DFT results

Crystal; Symmetry; Theory; Frequency of the lowest Γ-point optical mode (negative values denote imaginary frequencies) [cm^-1]
Mg2In3; R-3m; DFT (r2SCAN); 41.96